Calculations on CsBeAsO4 [Pna21] with r2SCAN yield a spontaneous polarisation of 1.5 μC/cm², a switching barrier upper bound of 12.2 meV/atom, a polar well depth upper bound of 12.2 meV/atom, an ideal switching field upper bound of 128 MV/cm and a non-polar reference's energy above the crystal of 12.2 meV/atom.
With r2SCAN, we obtain for KNa₂CuO₂ [I4mm, #107] a spontaneous polarisation of 21.3 μC/cm², a switching barrier upper bound of 6.9 meV/atom, a polar well depth upper bound of 3.3 meV/atom, an ideal switching field upper bound of 12.6 MV/cm and a non-polar reference's energy above the crystal of 3.3 meV/atom.
With r2SCAN, we obtain for ScIn₃S₆ [R3, #146] a spontaneous polarisation of 69.3 μC/cm², a switching barrier upper bound of 191 meV/atom, a polar well depth upper bound of 191 meV/atom, an ideal switching field upper bound of 31.8 MV/cm and a non-polar reference's energy above the crystal of 191 meV/atom.
With r²SCAN+rVV10, we obtain for Sr3SnS4 [Pmm2] a spontaneous polarisation of 13.4 μC/cm², a switching barrier upper bound of 6.4 meV/atom, a polar well depth upper bound of 6.4 meV/atom, an ideal switching field upper bound of 4.5 MV/cm and a non-polar reference's energy above the crystal of 6.4 meV/atom.
With r2SCAN, we obtain for hexagonal CaAl₂O₄ a spontaneous polarisation of 6.1 μC/cm², a switching barrier upper bound of 11.3 meV/atom, a polar well depth upper bound of 11.3 meV/atom, an ideal switching field upper bound of 35.8 MV/cm and a non-polar reference's energy above the crystal of 11.3 meV/atom.
With r2SCAN, we obtain for BaCu2GeS4 [P3121] a spontaneous polarisation of 0.0 μC/cm².
Calculations on ZnIn₂GeO₆ [R3, #146] with r2SCAN yield a spontaneous polarisation of 93.6 μC/cm², a switching barrier upper bound of 93.0 meV/atom, a polar well depth upper bound of 61.7 meV/atom, an ideal switching field upper bound of 46.9 MV/cm and a non-polar reference's energy above the crystal of 61.7 meV/atom.
Calculations on α-Eu₂GeS₄ with r2SCAN yield a spontaneous polarisation of 14.3 μC/cm², a switching barrier upper bound of 6.7 meV/atom, a polar well depth upper bound of 6.7 meV/atom, an ideal switching field upper bound of 4.7 MV/cm and a non-polar reference's energy above the crystal of 6.7 meV/atom.
With r2SCAN, we obtain for Ca2MnAs2 [Cmc21] a spontaneous polarisation of 12.3 μC/cm², a switching barrier upper bound of 89.7 meV/atom, a polar well depth upper bound of 89.7 meV/atom, an ideal switching field upper bound of 112 MV/cm and a non-polar reference's energy above the crystal of 89.7 meV/atom.
Calculations on PbAl2O4 [Ama2] with r2SCAN yield a spontaneous polarisation of 98.7 μC/cm², a switching barrier upper bound of 144 meV/atom, a polar well depth upper bound of 110 meV/atom, an ideal switching field upper bound of 57.9 MV/cm and a non-polar reference's energy above the crystal of 110 meV/atom.
Calculations on Sr₂CdAs₂ [Cmc2₁, #36] with r²SCAN+rVV10 yield a spontaneous polarisation of 11.7 μC/cm², a switching barrier upper bound of 79.3 meV/atom, a polar well depth upper bound of 79.3 meV/atom, an ideal switching field upper bound of 64.5 MV/cm and a non-polar reference's energy above the crystal of 79.3 meV/atom.
Calculations on AgBi2VO6 [R3] with r2SCAN yield a spontaneous polarisation of 117 μC/cm², a switching barrier upper bound of 69.2 meV/atom, a polar well depth upper bound of 45.0 meV/atom, an ideal switching field upper bound of 27.0 MV/cm and a non-polar reference's energy above the crystal of 45.0 meV/atom.